Calculated properties

When first intermediate, acid hydrolysis (H3O⁺, aq.) of the Si-N bond of Si(NH2)3-NH2, silicon nitride cluster (6 further explicit waters, etchant at 1 mol/L, associative path; at this point: adduct) is calculated with ωB97M-V/SMD//B3LYP-D4, the Si–N(leaving group) Wiberg bond index is 0.46, the IAO partial charge of the central Si is 1.72 e, the IAO charge on the leaving N is -0.77 e and the Wiberg bond index (WBI) for the new Si-O bond is 0.42.

When the point defect W_Si in nickel disilicide (Fm-3m) is calculated with optB86b-vdW on r²SCAN geometries (remark: not checked against measurements), the heat of solution of tungsten (references: bulk W and bulk Si) is 1.64 eV.

When the reaction Si-O + HBr → Si-Br + H-O of one molecule with one Si-O bond in Si36O75H6 model of amorphous SiO2 with a 1:6 OH-to-Si ratio (product of attack on Si with 4 O ligands, at one bond of length 1.64 Å selected for a low TS, leaving O attached to 2 Si at 125° relative to the bond) is calculated with r²SCAN+rVV10 (remark: the glass is a bond-switching model), the distance between the attacked Si and the leaving O is 3.00 angstrom, the Si···Br separation of the attacked centre and the guest molecule's Br is 2.20 angstrom, the distance of the transferred hydrogen atom from the molecule's bromine atom is 2.66 angstrom and the distance between the leaving-group oxygen and the transferring hydrogen is 0.97 angstrom.

When Fe on Ga's site next to Sc on Ga's site in wurtzite GaN (P63mc) (charge 0, spin 5/2, about C1 symmetry, nucleus: Ga with 4 N at 1.94 to 1.95 Å, 3.21 Å from the atom with the most spin) is calculated with HSE, the Voronoi spin population of the atom is 0.009 electrons, the site-projected net spin of s character (PAW sphere) is 0.002 electrons, the net p-electron spin within the atom's projector augmented-wave sphere is 0.005 electrons and the atomic d spin population ρ_d (PAW sphere) is 0.003 electrons.

We ran optB88-vdW//rev-vdW-DF2 on Al(CH3)Cl adsorbed on the Al/Cu-terminated (101) surface of θ-CuAl2 (remark: the same calculation in rev-vdW-DF2 missed its lab check) and found that its formation energy referenced to solid Al and gas-phase CH4, HCl and H2 is -1.53 eV.

When an added O atom (bonded to 3 Al at 1.80 to 1.91 Å; 2.8 Å into the amorphous Al2O3 from the interface) at interstitial O (charge -2; 2.8 Å into the amorphous Al2O3 from the interface) in a stack of a-Al2O3 on a-InGa3Zn2O8 is calculated with r²SCAN ΔSCF on HSE06 geometries (remark: atoms' shifts narrowly missed their lab check; one small model of the interface; includes a wider rearrangement of the stack), the O 1s core-electron binding energy shift (ΔCEBE), zeroed at the interior average of the amorphous Al2O3 film without the defect is -2.46 eV.

We ran r²SCAN with HSE06 band edges on the point defect B_N in ordered Sc0.125Al0.875N (Cm) (ordered alloy, substitution at a 2a site surrounded by 4 aluminum atoms on average 1.94 Å away, grown to best favour this substitution, with boron and nitrogen chemical potentials of -0.7 and -3.05 eV referenced to the pure elements) (remark: an unsure finite-size correction; the host itself is unstable; the chemical potentials are unsure; not checked against measurements) and found that its formation energy E_f of the defect with charge +6 for a Fermi level at the top of the valence band is -4.46 eV.

We ran r²SCAN on r²SCAN+rVV10 geometries on a surface Al atom (bonded to 4 N, and to Ga of the adsorbate; 1.0 Å below the adsorbate-free surface's top heavy atom) beside reacted GaEt3 (split into C4H10Ga (on Al and N) and C2H5 (on Al)) on bare AlN (10-10) substrate (adsorption density 1.08 nm⁻²) (remark: other products may be lower) and found that its ground-state Bader charge of Al is 2.40 e and its Q_Bader of Al (final state, incl. core-hole charge) is 2.69 e.

When a surface O atom (bonded to 2 Hf, and to Ta of the adsorbate; 0.3 Å below the adsorbate-free surface's top heavy atom) beside intact adsorbed TaCl5 on clean m-HfO2(001) (adsorption density 0.95 nm⁻²) is calculated with HSE06 ΔSCF on r²SCAN+rVV10 geometries (remark: its lab check passed, but had no case like this; the surface is metastable, as it has a lower form; at best metastable, as a reacted form is lower), the binding energy E_b of the oxygen 1s level with respect to the vacuum level of the surface without adsorbates (calibrated to one measured line) is 536.58 eV and the O 1s CLS relative to the substrate component is 0.53 eV.

We ran HSE on Cu on Ge's site in rutile GeO2 (P42/mnm) (charge -2, spin 1/2, about C2h symmetry, nucleus: Cu with 6 O at 1.95 to 2.05 Å, part of the defect and with the most spin) (remark: transition-metal guests' couplings missed their lab check; much of the isotropic part may be the PAW potential's error; the orbital term is left out, and may be large) and found that its Fermi contact contribution to the ⁶³Cu hyperfine coupling is -243 MHz.

We ran r²SCAN on an O vacancy with added 2 H near the interface of amorphous SiO2 on amorphous InGaZnO4 (5.6 Å into the amorphous SiO2 from interface 2) (remark: one site in one model; not checked against measurements) and found that its total binding energy with respect to 2 isolated H atoms (positive = stable), with the charge state held at +2 is 4.13 eV and its total binding energy with respect to 2 isolated H atoms (positive = stable), with the charge state held at 0 is 5.29 eV.

When the first transition state in the aqueous cleavage of the Ge-O bond of Ge(GeH3)2(OH)-OGeH3 (a cluster model of germanium's native oxide) by F⁻ (3 further explicit waters, etchant at 1 mol/L, associative path; at this point: Ge-F forms) is calculated with ωB97M-V/SMD//B3LYP-D4, the Ge–O(leaving group) Wiberg bond index is 0.69, the IAO partial charge of the central Ge is 0.92 e, the IAO charge on the leaving O is -0.93 e and the Ge-F WBO (bond being formed) is 0.11.

We ran TASK on interstitial oxygen near the interface between amorphous Al2O3 and the underlying amorphous InGaZn4O7 (0.1 Å from interface 1 in a-Al2O3, bonded to 2 O for q = +2 and to 2 Al + 3 Zn for q = -2) (remark: one site in one model; includes a wider rearrangement of the stack; the defect moves or rebonds away from this site; not converged with the cell's size; the same calculation in HSE06 missed its lab check) and found that its Hubbard U of the defect level, U_eff, with q = -1 as the middle charge state is 0.68 eV.

We ran LDA on Sr-doped polar orthorhombic (Pca2_1) HfO2 with Sr on 3.12% of cation sites, compensating vacancies on 1.56% and uncompensated vacancies on 3.12% of the O sites (no applied stress, one SQS realization with cell contents Hf31SrO61) (remark: not checked against measurements) and found that its average low-frequency dielectric constant at constant strain is 21.7, its average high-frequency dielectric constant ε_∞ is 5.53, its static dielectric constant for E ∥ a (long axis), clamped cell is 19.4, its ε_b at fixed strain (static) is 23.1 and its ε_33^S (static, polar axis c) is 22.5.

When Mg-doped InAlP2 (P-4m2, 6.25% of Al sites substituted, 6.8×10²⁰ cm⁻³) (atomically ordered alloy, neutral dopants on a regular lattice, r2SCAN cell of the dopant-free crystal, SOC off) is calculated with r²SCAN (remark: not checked against measurements), the valence band maximum minus Fermi energy for the pristine crystal with an equal number of holes in the rigid-band picture is 0.213 eV and the rigid-band DOS at E_F of the host at the same p-type carrier concentration is 6.8e+21 per eV per cm³.

We ran r²SCAN+rVV10 + harmonic transition-state theory on rescaled rev-vdW-DF2 geometries and vibrations on inward migration of fluorine at the stepped (211) surface of rhodium (4 F adatoms per cell (5.6 per nm²), the least tightly bound one going from its lowest-energy adsorbed state to its lowest-energy absorbed state up to 2.15 Å deep, the rest staying on the surface) (remark: not checked against measurements; the slab may have a lower magnetic state; the saddle leads to a state with a displaced host atom) and found that its log₁₀(k/s⁻¹) at 200 °C is -34.2, its log₁₀(k/s⁻¹) at 300 °C is -26.1 and its log₁₀(k/s⁻¹) at 400 °C is -20.4.

We ran optB88-vdW//rev-vdW-DF2 on NH3* on O-precovered Ru(0001), 13.8 O nm⁻² (in-plane cell area 1.02 nm²) (remark: the same calculation in rev-vdW-DF2 missed its lab check on clean surfaces) and found that its adsorption energy (negative values indicate binding) is -0.68 eV and its change in adsorption energy relative to the clean surface (positive = weaker binding) is 0.49 eV.

We ran binary-encounter-Bethe (BEB) theory on Hartree-Fock orbitals with an ωB97M-V threshold on gaseous La(NH2)(NMe2)2 (name: amidobis(dimethylamido)lanthanum) (remark: not checked against measurements) and found that its peak electron-impact TICS is 24.3 Å² and its electron energy at the peak of the ionisation cross section is 74 eV.

When the reaction Si-C + HBr → Si-Br + H-C of one molecule with one Si-C bond in a-SiC:H with 42 at.% H (modeled as Si40C44H60) (site picked for a low product: 1.89 Å bond, attacked Si coordinated by 4 C, leaving C coordinated by 1 H and 3 Si at 84°, 113°, 116° to the bond) is calculated with PBE0-D3(BJ) on r²SCAN+rVV10 geometries (remark: barely checked against measurements; the glass is a bond-switching model; probably about 0.2 eV too low, to judge by coupled cluster on molecules), the saddle-point energy (isolated molecule + pristine glass taken as zero) is 1.50 eV and the activation energy E_a from the lowest-energy pre-reaction state at the bond is 1.37 eV.

We ran rev-vdW-DF2 on the elementary step SiHCl3(ads) → SiCl3(ads) + H(ads) on Ni-terminated δ-Ni2Si(100) (cell axes b < a < c) at Ni precoverage of 22.9 nm⁻² (in-plane cell area 1.05 nm²) (remark: this method missed its lab check on clean surfaces' barriers; an adsorbed state may be short-lived; it may split as it lands; the saddle is mainly another motion than the bond's breaking) and found that its E_a from the adsorbed reactant is 0.02 eV.

We ran RPBE//r²SCAN+rVV10 on (2×1)-reconstructed Ge(100) with one H on every dimer atom after H→Br exchange of 0.8 per nm² (surface area of 1.28 nm² per cell) (remark: r2SCAN+rVV10 missed its lab check on level shifts) and found that its vacuum level shift relative to the unmodified surface, referenced to the electrostatic potential deep in the slab is 0.28 eV.

We ran r²SCAN on the point defect Ga_Si in cobalt disilicide (Fm-3m) and found that its net Bader charge of gallium is 0.49 e, its Ga site moment, m(Ga) is 0 μB, its relaxation volume is 3.3 Å³, its shortest gallium-cobalt distance is 2.37 angstrom and its shortest gallium-silicon distance is 2.67 angstrom.

When the 6-cation-layer rutile (P42/mnm) SnO2(110) slab in vacuum (bare 2×1 slab cell with 2 N on O sites and 1 vacant O site per 43 Å² cell, dopants in the outermost cation layer) is calculated with r²SCAN+rVV10 (remark: this method missed its lab check), the segregation energy (mid-slab reference, negative values favourable) is -1.272 eV per N.

When the band of the O-H stretch of weakly hydrogen-bonded OH bonded to Ga (one mode per cell) at the reacting site before the step O-H* + AlMe3 → O-AlMe2* + CH4 on InGaZnO4 (amorphous, surface OH: 6.9 nm⁻²) (in-plane cell area of 1.2 nm²) is calculated with r²SCAN+rVV10 (remark: not checked against measurements; one small patch, and a learned potential made the glass), the IR intensity per cell from the dynamic dipole normal to the surface is 0.9 km/mol.